Simulation summary

## GeSe$_{2}$ (germanium diselenide) in P4$_{1}$2$_{1}$2, applied [100]–[001] shear of +1.5%
SCAN results
median photon energy of the optical transitions: 4.680 eV

## Mg2MnCl6 in C2/m, spins ferromagnetic
HSE06 hybrid DFT results
net magnetization: 0.6 Bohr magnetons per atom

## TiReS4 in P-3m1, at 1 GPa
rev-vdW-DF2 results
a: 3.280 Å
length of lattice vector c: 23.24 Å
D$_{calc}$: 5.557 g/cc
mean NN distance: 2.408 Å
shortest Ti–neighbor distance in the first coordination shell: 2.409 Å
longest center-to-vertex distance in the Ti coordination polyhedron: 2.437 Å

## TiZr$_{3}$O$_{8}$ in I-42m, (001) in-plane biaxial strain of +1.6%, no out-of-plane cell relaxation
r2SCAN meta-GGA results
m$_{e}$*: 2.61 mₑ

## Au$_{7}$W in Fm-3m
DFT (PBEsol) results
isotropic Poisson ratio (VRH): 0.446
polycrystalline longitudinal elastic wave velocity v$_{l}$: 3.391 km/s
S-wave velocity of the polycrystalline material: 1.056 km/s
θ$_{D}$ from elastic constants: 139.7 K

## Ca3V2O7 in I4/mmm
r²SCAN+rVV10 results
D(E) averaged from about 0.4 eV below to about 0.4 eV above E$_{F}$: 0.293 states/eV per atom

## Fe$_{9}$Ge in C2/m, ferromagnetic
DFT (PBEsol) results
a: 11.98 Å
b lattice parameter: 3.987 Å
length of lattice vector c: 4.892 Å
D$_{calc}$: 8.492 g/cc
mean NN distance: 2.422 Å
lattice parameter β (conventional cell): 105.8 deg
experiment: Fe0.9Ge0.1 (α solid solution, Im-3m): density 7.97 g/cm³ (heat treated at 1000 C)

## PdMn$_{2}$Ta$_{3}$ in P4/mmm
MACE-MPA-0 (machine-learned potential) results
lowest zone-centre optic mode frequency (negative when imaginary): 58.61 cm^-1